| compound | space group | theory | volume [Å³/atom] |
|---|---|---|---|
| half-Heusler BiNiHo | - | r2SCAN | 22.6 |
| monoclinic Ni6Pt6CoFe | Cm | PBEsol | 12.8 |
| orthorhombic CsGeSb | Cmc21 | r2SCAN | 36.6 |
| monoclinic GaNi2La2 | C2/c | r²SCAN+rVV10 | 20.1 |